Calculated properties

| compound | symmetry | theory | remark | result |
|---|---|---|---|---|
| alpha-RbN₃ | I4/mcm | HSE | - | elastic stiffness coefficient c44 7.63 GPa; ν_VRH 0.270; aggregate compressional wave velocity VP 3.373 km s⁻¹; speed of sound (shear waves, polycrystal) 1.893 km s⁻¹; elastic-constant Debye temperature TD 233.8 K |
| AgBi3Te4 | I4/mmm | BLYP | doubtful: it includes the strain energy of another functional's geometry | ΔHf 0.0 eV atom⁻¹ |